Computed values

When KPt4Ge12 (Im-3) is calculated with r²SCAN, the shear modulus μ is 9 GPa and the Young modulus is 27 GPa. When MnP-type RhAs is calculated with DFT-LDA, the shear modulus μ is 72 GPa and the Young modulus is 192 GPa. We ran r²SCAN on ThSr₂As₂Se (P3̄m1, trigonal) and found that its shear modulus μ is 38 GPa and its Young modulus is 93 GPa. We ran r²SCAN+rVV10 on IrPS (P2₁3, cubic) and found that its shear modulus μ is 141 GPa and its Young modulus is 346 GPa. We ran r²SCAN on YHf2Ta6N10 (Pm) and found that its shear modulus μ is 163 GPa and its Young modulus is 404 GPa. We ran r²SCAN on Ga₂CuCa₃P₃S (R3m, rhombohedral) and found that its shear modulus μ is 52 GPa and its Young modulus is 125 GPa. We ran r²SCAN+rVV10 on K2Na3In4I9 (I4/mmm) and found that its shear modulus μ is 6 GPa and its Young modulus is 17 GPa. When Ru₃Ta₇O₂₀ (ruthenium tantalum oxide) (Cmmm, orthorhombic) is calculated with r²SCAN, the shear modulus μ is 96 GPa and the Young modulus is 255 GPa.